DFT-r2SCAN run on γ-Y2Si2O7, Cd_{Y}, substituted fraction x = 1/8 finished: M_tot per cell = 1 Bohr magnetons, maximum atom-resolved spin moment = 0.177 Bohr magnetons
PBEsol+D3 run on AlBrI2 in Cm, neutral Al_{i}, supercell size: 36 atoms finished: M_tot per cell = 1 Bohr magnetons, maximum atom-resolved spin moment = 0.111 Bohr magnetons
DFT (LDA) run on MgZn3Sn2O8 in Imm2, neutral V_{Zn} (6-fold site), supercell size: 28 atoms (remark: doubtful: the moment doesn't fit the electron count, so bands are partly filled on this k-mesh) finished: M_tot per cell = 1.537 Bohr magnetons, maximum atom-resolved spin moment = 0.340 Bohr magnetons
DFT-r2SCAN run on chalcopyrite MgSiP2, Re_{Mg}, substituted fraction x = 1/16 finished: M_tot per cell = 1 Bohr magnetons, maximum atom-resolved spin moment = 0.370 Bohr magnetons
DFT-PBEsol run on ScOF in Pnma, P_{O}, substituted fraction x = 1/16 finished: M_tot per cell = 1 Bohr magnetons, maximum atom-resolved spin moment = 0.461 Bohr magnetons
DFT-r2SCAN run on SrB2MnO6 in R-3, S substituting for O, 1 in 24 finished: M_tot per cell = 12 Bohr magnetons, maximum atom-resolved spin moment = 2.686 Bohr magnetons
DFT-r2SCAN run on CuBC4N4 in P-43m, Ni_{Cu}, substituted fraction x = 1/4 finished: M_tot per cell = 0.998 Bohr magnetons, maximum atom-resolved spin moment = 1.012 Bohr magnetons
DFT-PBEsol run on double perovskite MgLa2GeO6, Cr_{Ge}, substituted fraction x = 1/4 finished: M_tot per cell = 2 Bohr magnetons, maximum atom-resolved spin moment = 1.657 Bohr magnetons
BEEF-vdW run on FrCoBr3 in P6_3/mmc, neutral V_{Co}, supercell size: 30 atoms finished: M_tot per cell = 17 Bohr magnetons, maximum atom-resolved spin moment = 2.563 Bohr magnetons
r²SCAN+rVV10 run on InGa7Se6S2 in P3m1, Zn_{In}, substituted fraction x = 1/4 (remark: doubtful: the moment doesn't fit the electron count, so bands are partly filled on this k-mesh) finished: M_tot per cell = 0.775 Bohr magnetons, maximum atom-resolved spin moment = 0.075 Bohr magnetons
r²SCAN+rVV10 run on KMnCO3F in P-6c2, neutral V_{K}, supercell size: 42 atoms (remark: not the ground state) finished: M_tot per cell = 29 Bohr magnetons, maximum atom-resolved spin moment = 4.212 Bohr magnetons
r²SCAN+rVV10 run on RbNiInCl6 in P312, neutral Cl interstitial, 27-atom cell finished: M_tot per cell = 7 Bohr magnetons, maximum atom-resolved spin moment = 1.629 Bohr magnetons